Relaxed structures from a DFT study of CH3NC adsorbed on Ni-terminated δ-Ni2Si(100) (axes b < a < c) precovered with 15.3 Si per nm²

They can include metastable forms and reference structures, such as a clean host or a free molecule. Learned potentials proposed many of the starting structures, and made any amorphous part.

A slab (C2H3NNi48Si40), relaxed in rev-vdW-DF2 with the first 32 atoms held:
94
Lattice="10.2355 0 0 -0.551 10.2207 0 0 0 25" pbc="T T F"
Ni 0.311 1.679 6
Ni 7.85 4.234 6
Ni 5.154 6.789 6
Ni 2.457 9.344 6
Ni 4.737 0.949 6.646
Ni 2.041 3.504 6.646
Ni 9.58 6.059 6.646
Ni 6.883 8.614 6.646
Si 9.008 0.055 6.872
Si 6.311 2.61 6.872
Si 3.615 5.165 6.872
Si 0.918 7.72 6.872
Si 2.542 1.332 7.232
Si -0.155 3.887 7.232
Si 7.384 6.443 7.232
Si 4.687 8.998 7.232
Ni 8.507 2.226 7.459
Ni 5.81 4.782 7.459
Ni 3.114 7.337 7.459
Ni 0.417 9.892 7.459
Ni 6.777 0.401 8.104
Ni 4.081 2.956 8.104
Ni 1.384 5.511 8.104
Ni 8.923 8.067 8.104
Ni 0.762 2.154 8.508
Ni 8.3 4.709 8.508
Ni 5.604 7.264 8.508
Ni 2.907 9.819 8.508
Ni 9.268 0.329 9.154
Ni 6.571 2.884 9.154
Ni 3.874 5.439 9.154
Ni 1.178 7.994 9.154
Si 5.006 1.23 9.314
Si 2.3 3.79 9.289
Si 9.848 6.343 9.326
Si 7.145 8.891 9.284
Si 8.779 2.49 9.699
Si 6.057 5.065 9.733
Si 3.374 7.621 9.683
Si 0.69 10.159 9.71
Ni 2.803 1.61 9.891
Ni 0.107 4.172 9.908
Ni 7.649 6.72 9.9
Ni 4.939 9.279 9.915
Ni 7.284 0.876 10.649
Ni 4.518 3.468 10.621
Ni 1.896 6.049 10.677
Ni 9.418 8.59 10.659
Ni 7.815 4.146 11.018
Ni 0.209 1.541 11.127
Ni 4.986 6.706 11.137
Ni 2.357 9.178 11.177
Ni 6.836 8.558 11.528
Ni 4.673 0.879 11.591
Ni 1.984 3.509 11.553
Ni 9.469 6.01 11.593
Si 6.231 2.504 11.921
Si 0.815 7.608 12.033
Si 2.474 1.313 12.099
Si 9.983 3.825 12.122
Si 3.533 5.092 12.097
Si 7.276 6.392 12.131
Si 4.638 8.898 12.14
Si 8.369 10.173 12.091
Ni 5.862 4.683 12.493
Ni 8.422 2.235 12.618
Ni 0.425 9.874 12.724
Ni 3.125 7.283 12.898
Ni 6.713 0.223 13.11
Ni 3.998 2.896 13.092
Ni 1.175 5.455 13.125
Ni 8.774 8.008 13.101
Si 0.277 1.673 13.632
Si 2.451 9.361 13.667
Si 5.071 6.519 13.849
Si 4.611 0.845 14.146
Si 1.897 3.391 14.093
Si 7.567 3.858 14.14
Si 9.218 5.639 14.125
Si 6.64 8.34 14.185
Si 5.285 4.32 14.769
Si 1.783 7.104 14.766
Si 0.005 8.82 14.789
Si 7.905 1.561 14.899
C 9.679 0.997 15.157
Si 3.731 2.667 15.518
Si 8.429 7.413 15.491
Si 0.906 5.059 15.577
Si 5.757 10.177 15.56
N 0.004 0.008 15.874
C 9.308 10.05 17.283
H 8.215 9.967 17.397
H -0.457 9.142 17.678
H -0.025 0.705 17.85

A slab (C2H3NNi48Si40), relaxed in rev-vdW-DF2 with the first 32 atoms held:
94
Lattice="10.2355 0 0 -0.551 10.2207 0 0 0 25" pbc="T T F"
Ni 0.311 1.679 6
Ni 7.85 4.234 6
Ni 5.154 6.789 6
Ni 2.457 9.344 6
Ni 4.737 0.949 6.646
Ni 2.041 3.504 6.646
Ni 9.58 6.059 6.646
Ni 6.883 8.614 6.646
Si 9.008 0.055 6.872
Si 6.311 2.61 6.872
Si 3.615 5.165 6.872
Si 0.918 7.72 6.872
Si 2.542 1.332 7.232
Si -0.155 3.887 7.232
Si 7.384 6.443 7.232
Si 4.687 8.998 7.232
Ni 8.507 2.226 7.459
Ni 5.81 4.782 7.459
Ni 3.114 7.337 7.459
Ni 0.417 9.892 7.459
Ni 6.777 0.401 8.104
Ni 4.081 2.956 8.104
Ni 1.384 5.511 8.104
Ni 8.923 8.067 8.104
Ni 0.762 2.154 8.508
Ni 8.3 4.709 8.508
Ni 5.604 7.264 8.508
Ni 2.907 9.819 8.508
Ni 9.268 0.329 9.154
Ni 6.571 2.884 9.154
Ni 3.874 5.439 9.154
Ni 1.178 7.994 9.154
Si 5.011 1.229 9.341
Si 2.301 3.778 9.289
Si 9.841 6.331 9.273
Si 7.145 8.897 9.295
Si 8.784 2.49 9.709
Si 6.055 5.061 9.744
Si 3.373 7.633 9.668
Si 0.678 10.17 9.693
Ni 2.8 1.593 9.901
Ni 0.11 4.162 9.909
Ni 7.652 6.728 9.89
Ni 4.949 9.28 9.921
Ni 4.531 3.4 10.604
Ni 1.891 6.023 10.645
Ni 7.279 0.915 10.675
Ni 9.402 8.616 10.674
Ni 7.827 4.162 11.027
Ni 4.982 6.76 11.102
Ni 2.369 9.25 11.145
Ni 0.201 1.512 11.174
Ni 1.988 3.412 11.535
Ni 9.529 6.017 11.544
Ni 4.705 0.869 11.631
Ni 6.829 8.584 11.553
Si 0.89 7.657 11.903
Si 6.24 2.528 12.021
Si 3.536 5.072 11.985
Si 8.911 0.002 12.089
Si 2.467 1.251 12.126
Si 10.007 3.794 12.141
Si 7.293 6.38 12.108
Si 4.622 8.89 12.142
Ni 5.781 4.73 12.38
Ni 8.416 2.328 12.715
Ni 3.121 7.239 12.929
Ni 0.373 9.841 12.854
Ni 3.973 2.894 13.088
Ni 1.377 5.253 13.084
Ni 8.71 8.024 13.123
Ni 6.727 0.288 13.192
Si 2.502 9.359 13.623
Si 9.669 6.122 13.781
Si 5.095 6.444 13.848
Si 0.106 1.517 13.862
Si 6.576 8.321 14.046
Si 4.639 0.862 14.187
Si 1.823 3.188 14.19
Si 7.743 3.67 14.625
Si 5.391 4.21 14.662
Si 0.167 8.526 14.734
Si 1.806 6.797 14.85
Si 8.214 1.402 14.962
C 8.866 5.161 15.174
Si 3.783 2.676 15.54
Si 0.674 4.785 15.566
Si 8.324 7.893 15.645
Si 5.9 10.098 15.587
N 8.273 6.14 16.04
H 7.17 4.862 17.319
C 7.883 5.702 17.379
H 7.399 6.529 17.918
H 8.764 5.367 17.96

A slab (C2H3NNi48Si40), relaxed in rev-vdW-DF2 with the first 32 atoms held:
94
Lattice="10.2355 0 0 -0.551 10.2207 0 0 0 25" pbc="T T F"
Ni 0.311 1.679 6
Ni 7.85 4.234 6
Ni 5.154 6.789 6
Ni 2.457 9.344 6
Ni 4.737 0.949 6.646
Ni 2.041 3.504 6.646
Ni 9.58 6.059 6.646
Ni 6.883 8.614 6.646
Si 9.008 0.055 6.872
Si 6.311 2.61 6.872
Si 3.615 5.165 6.872
Si 0.918 7.72 6.872
Si 2.542 1.332 7.232
Si -0.155 3.887 7.232
Si 7.384 6.443 7.232
Si 4.687 8.998 7.232
Ni 8.507 2.226 7.459
Ni 5.81 4.782 7.459
Ni 3.114 7.337 7.459
Ni 0.417 9.892 7.459
Ni 6.777 0.401 8.104
Ni 4.081 2.956 8.104
Ni 1.384 5.511 8.104
Ni 8.923 8.067 8.104
Ni 0.762 2.154 8.508
Ni 8.3 4.709 8.508
Ni 5.604 7.264 8.508
Ni 2.907 9.819 8.508
Ni 9.268 0.329 9.154
Ni 6.571 2.884 9.154
Ni 3.874 5.439 9.154
Ni 1.178 7.994 9.154
Si 5.008 1.235 9.326
Si 2.308 3.777 9.284
Si 9.846 6.338 9.31
Si 7.154 8.889 9.289
Si 8.766 2.498 9.747
Si 6.067 5.065 9.672
Si 3.371 7.618 9.733
Si 0.682 10.178 9.67
Ni 2.816 1.603 9.918
Ni 0.108 4.159 9.897
Ni 7.654 6.715 9.909
Ni 4.957 9.278 9.891
Ni 7.261 0.888 10.636
Ni 1.866 5.997 10.631
Ni 4.565 3.494 10.67
Ni 9.418 8.614 10.666
Ni 0.24 1.509 11.14
Ni 7.689 4.181 11.085
Ni 5.076 6.652 11.113
Ni 2.298 9.292 11.127
Ni 1.996 3.454 11.529
Ni 4.69 0.885 11.613
Ni 9.531 5.938 11.568
Ni 6.908 8.553 11.555
Si 6.208 2.544 12
Si 0.809 7.616 11.968
Si 2.455 1.287 12.142
Si -0.199 3.774 12.13
Si 3.534 5.069 12.067
Si 7.332 6.334 12.128
Si 4.701 8.917 12.096
Si 8.4 10.188 12.099
Ni 8.427 2.259 12.52
Ni 3.073 7.336 12.534
Ni 5.806 4.752 12.83
Ni 0.382 9.892 12.894
Ni 6.755 0.31 13.105
Ni 3.906 2.91 13.144
Ni 1.309 5.372 13.084
Ni 8.889 7.83 13.119
Si 2.484 9.271 13.623
Si 5.091 6.806 13.66
Si 0.08 1.571 13.865
Si 4.653 0.747 14.106
Si 7.608 3.902 14.142
Si 6.785 8.463 14.101
Si 1.796 3.268 14.189
Si 9.277 5.674 14.156
Si 0.256 8.541 14.741
Si 8.114 1.648 14.801
Si 2.212 6.9 14.761
Si 5.201 4.021 14.916
C 4.036 6.427 15.174
Si 6.517 0.029 15.533
Si 0.893 5.064 15.523
Si 3.664 2.338 15.554
Si 8.507 7.537 15.578
N 4.482 5.402 15.916
C 4.069 5.25 17.316
H 2.969 5.255 17.401
H 4.457 4.304 17.712
H 4.477 6.091 17.895

A slab (C2H3NNi48Si40), relaxed in rev-vdW-DF2 with the first 32 atoms held:
94
Lattice="10.2355 0 0 -0.551 10.2207 0 0 0 25" pbc="T T F"
Ni 0.311 1.679 6
Ni 7.85 4.234 6
Ni 5.154 6.789 6
Ni 2.457 9.344 6
Ni 4.737 0.949 6.646
Ni 2.041 3.504 6.646
Ni 9.58 6.059 6.646
Ni 6.883 8.614 6.646
Si 9.008 0.055 6.872
Si 6.311 2.61 6.872
Si 3.615 5.165 6.872
Si 0.918 7.72 6.872
Si 2.542 1.332 7.232
Si -0.155 3.887 7.232
Si 7.384 6.443 7.232
Si 4.687 8.998 7.232
Ni 8.507 2.226 7.459
Ni 5.81 4.782 7.459
Ni 3.114 7.337 7.459
Ni 0.417 9.892 7.459
Ni 6.777 0.401 8.104
Ni 4.081 2.956 8.104
Ni 1.384 5.511 8.104
Ni 8.923 8.067 8.104
Ni 0.762 2.154 8.508
Ni 8.3 4.709 8.508
Ni 5.604 7.264 8.508
Ni 2.907 9.819 8.508
Ni 9.268 0.329 9.154
Ni 6.571 2.884 9.154
Ni 3.874 5.439 9.154
Ni 1.178 7.994 9.154
Si 5.004 1.228 9.325
Si 2.302 3.783 9.282
Si 9.848 6.342 9.32
Si 7.151 8.89 9.303
Si 8.783 2.484 9.729
Si 6.052 5.069 9.727
Si 3.369 7.63 9.69
Si 0.688 10.16 9.691
Ni 2.802 1.598 9.907
Ni 0.115 4.172 9.9
Ni 7.652 6.724 9.902
Ni 4.947 9.271 9.914
Ni 7.265 0.855 10.62
Ni 4.513 3.458 10.616
Ni 1.895 6.063 10.687
Ni 9.425 8.601 10.676
Ni 7.816 4.199 10.984
Ni 0.251 1.518 11.133
Ni 5.003 6.726 11.13
Ni 2.309 9.207 11.191
Ni 1.992 3.482 11.534
Ni 4.671 0.876 11.613
Ni 9.532 5.978 11.578
Ni 6.882 8.555 11.575
Si 6.22 2.513 11.895
Si 2.458 1.31 12.132
Si 10.029 3.796 12.127
Si 3.531 5.093 12.068
Si 7.323 6.364 12.126
Si 0.816 7.625 12.06
Si 4.659 8.906 12.133
Si 8.39 10.193 12.089
Ni 8.411 2.267 12.471
Ni 5.849 4.689 12.463
Ni 3.132 7.306 12.871
Ni 0.371 9.937 12.875
Ni 6.728 0.278 13.108
Ni 3.938 2.924 13.105
Ni 1.267 5.384 13.107
Ni 8.876 7.857 13.133
Si 2.496 9.404 13.63
Si 0.058 1.611 13.84
Si 5.126 6.569 13.781
Si 1.783 3.294 14.149
Si 7.506 3.908 14.13
Si 6.726 8.388 14.102
Si 4.654 0.889 14.159
Si 9.198 5.662 14.166
Si 5.23 4.364 14.744
Si 8.091 1.667 14.757
Si 1.887 6.985 14.812
Si 0.173 8.664 14.76
Si 6.511 0.041 15.505
Si 3.708 2.676 15.52
Si 0.813 4.995 15.556
Si 8.468 7.574 15.57
C 3.129 7.325 16.182
N 3.91 7.413 17.048
H 5.697 6.634 17.682
H 5.523 8.414 17.824
C 5.004 7.45 17.94
H 4.648 7.329 18.972

A slab (C2H3NNi48Si40), relaxed in rev-vdW-DF2 with the first 32 atoms held:
94
Lattice="10.2355 0 0 -0.551 10.2207 0 0 0 25" pbc="T T F"
Ni 0.311 1.679 6
Ni 7.85 4.234 6
Ni 5.154 6.789 6
Ni 2.457 9.344 6
Ni 4.737 0.949 6.646
Ni 2.041 3.504 6.646
Ni 9.58 6.059 6.646
Ni 6.883 8.614 6.646
Si 9.008 0.055 6.872
Si 6.311 2.61 6.872
Si 3.615 5.165 6.872
Si 0.918 7.72 6.872
Si 2.542 1.332 7.232
Si -0.155 3.887 7.232
Si 7.384 6.443 7.232
Si 4.687 8.998 7.232
Ni 8.507 2.226 7.459
Ni 5.81 4.782 7.459
Ni 3.114 7.337 7.459
Ni 0.417 9.892 7.459
Ni 6.777 0.401 8.104
Ni 4.081 2.956 8.104
Ni 1.384 5.511 8.104
Ni 8.923 8.067 8.104
Ni 0.762 2.154 8.508
Ni 8.3 4.709 8.508
Ni 5.604 7.264 8.508
Ni 2.907 9.819 8.508
Ni 9.268 0.329 9.154
Ni 6.571 2.884 9.154
Ni 3.874 5.439 9.154
Ni 1.178 7.994 9.154
Si 5.003 1.23 9.315
Si 2.302 3.786 9.299
Si 9.848 6.34 9.319
Si 7.15 8.89 9.287
Si 8.784 2.484 9.727
Si 6.053 5.066 9.727
Si 3.367 7.624 9.695
Si 0.69 10.159 9.693
Ni 2.799 1.603 9.905
Ni 0.114 4.169 9.908
Ni 7.652 6.723 9.894
Ni 4.945 9.271 9.901
Ni 7.263 0.862 10.616
Ni 4.509 3.459 10.615
Ni 1.889 6.053 10.691
Ni 9.426 8.595 10.671
Ni 7.817 4.197 10.991
Ni 0.251 1.518 11.139
Ni 5.012 6.719 11.122
Ni 2.314 9.195 11.201
Ni 6.872 8.56 11.544
Ni 4.675 0.875 11.593
Ni 1.979 3.493 11.568
Ni 9.525 5.983 11.574
Si 6.22 2.512 11.899
Si 2.459 1.292 12.121
Si 10.018 3.807 12.14
Si 3.534 5.087 12.075
Si 7.3 6.366 12.114
Si 0.808 7.613 12.069
Si 4.667 8.914 12.12
Si 8.386 10.192 12.079
Ni 8.411 2.271 12.486
Ni 5.844 4.687 12.463
Ni 3.163 7.291 12.826
Ni 0.375 9.904 12.865
Ni 6.74 0.273 13.099
Ni 3.95 2.905 13.095
Ni 8.809 7.876 13.096
Ni 1.206 5.42 13.19
Si 2.507 9.394 13.653
Si 0.064 1.578 13.837
Si 5.102 6.549 13.829
Si 1.813 3.241 14.119
Si 7.517 3.905 14.136
Si 6.698 8.376 14.119
Si 4.668 0.876 14.154
Si 9.187 5.699 14.227
Si 5.234 4.337 14.741
Si 1.964 7.063 14.728
Si 0.145 8.57 14.705
Si 8.089 1.647 14.76
Si 6.501 0.021 15.514
Si 3.728 2.651 15.525
Si 0.71 4.749 15.551
Si 8.441 7.58 15.591
C 2.027 5.986 16.272
H 3.836 7.614 16.928
N 2.654 5.891 17.362
C 3.709 6.823 17.697
H 4.655 6.269 17.807
H 3.487 7.283 18.672
